amorphous Ga2O3, O atom (bonded to 2 Ga; 3.88 Å from the defect) at interstitial H (charge -1; as H on metal; nearest metals Ga at 1.5 Å, Ga at 2.6 Å, Ga at 3.4 Å, Ga at 3.4 Å and Ga at 3.5 Å) / LAK on r²SCAN geometries (remark: such values missed their lab check; a learned potential made the glass; usually not the lowest form at this charge) / ¹⁷O quadrupolar coupling constant C_Q: -6.18 MHz
low-density non-crystalline InGaZnO4 (mass density 5.24 g/cm³), O atom (bonded to 1 Ga and 2 Zn; to 1 In and 2 Zn without the defect; 2.90 Å from the defect) at an O vacancy holding two H (charge 0; as two H on metals; the missing O was bonded to 1 In, 1 Ga and 1 Zn; nearest metals Ga at 1.7 Å, Zn at 2.0 Å, In at 2.6 Å, Zn at 3.0 Å and In at 3.6 Å) / HSE06 on r²SCAN geometries (remark: such values missed their lab check; a learned potential made the glass; includes a lasting rearrangement of the glass) / ¹⁷O quadrupolar coupling constant C_Q: 4.17 MHz
amorphous indium-gallium oxide (1:2 In:Ga), O atom (bonded to 2 In and 2 Ga at 1.90 to 2.28 Å), defect-free quenched configuration #6 / HSE06 on r²SCAN geometries (remark: such values missed their lab check; a learned potential made the glass; the sign means little, as η is near 1) / ¹⁷O quadrupolar coupling constant C_Q: -1.88 MHz
amorphous indium-zinc oxide (5:1 In:Zn), O atom (bonded to 3 In; 2.57 Å from the defect) at an O vacancy holding one H (charge -1; as H on metal; the missing O was bonded to 4 In; nearest metals In at 2.0 Å, In at 2.2 Å, In at 2.3 Å, In at 2.4 Å and Zn at 3.3 Å) / LAK on r²SCAN geometries (remark: such values missed their lab check; a learned potential made the glass; it may ionize in a larger cell; metals trap two of the electrons, and in HSE06 such forms are almost never as stable as charge +1) / ¹⁷O quadrupolar coupling constant C_Q: 1.93 MHz
In-Ga-Zn oxide (amorphous, 1:1:2 metal atomic ratio), O atom (bonded to 2 Ga and 1 Zn; 2.79 Å from the defect) at an O vacancy holding one H (charge -1; as H on metal; the missing O was bonded to 2 Ga and 1 Zn; nearest metals Ga at 1.5 Å, Ga at 1.7 Å, Zn at 2.1 Å, Zn at 3.2 Å and Zn at 3.4 Å) / LAK on r²SCAN geometries (remark: such values missed their lab check; a learned potential made the glass; metals trap two of the electrons, and in HSE06 such forms are almost never as stable as charge +1) / ¹⁷O quadrupolar coupling constant C_Q: 4.64 MHz
amorphous indium-gallium oxide (1:5 In:Ga), O atom (bonded to 1 In and 2 Ga; 2.65 Å from the defect) (the lower in coupling of 2 such) at interstitial H (charge -1; as H on metal; nearest metals Ga at 1.6 Å, In at 2.0 Å, In at 3.3 Å, Ga at 3.4 Å and Ga at 3.5 Å) / LAK on r²SCAN geometries (remark: such values missed their lab check; a learned potential made the glass; usually not the lowest form at this charge; the sign means little, as η is near 1) / ¹⁷O quadrupolar coupling constant C_Q: -4.09 MHz
In-Ga-Zn oxide (amorphous, 5:1:6 metal atomic ratio), O atom (bonded to 1 In and 3 Zn at 1.92 to 2.27 Å), defect-free quenched configuration #6 / r²SCAN (remark: such values missed their lab check; a learned potential made the glass; the sign means little, as η is near 1) / ¹⁷O quadrupolar coupling constant C_Q: 1.13 MHz / quadrupole asymmetry parameter η: 0.92
amorphous indium-gallium oxide (3:1 In:Ga), O atom (bonded to 2 In and 1 Ga; 3.00 Å from the defect) at an O vacancy (charge 0; the missing O was bonded to 2 In and 1 Ga; nearest metals In at 1.6 Å, Ga at 1.6 Å, In at 2.3 Å, In at 3.2 Å and Ga at 3.5 Å) / r²SCAN (remark: such values missed their lab check; a learned potential made the glass) / ¹⁷O quadrupolar coupling constant C_Q: 4.93 MHz / quadrupole asymmetry parameter η: 0.50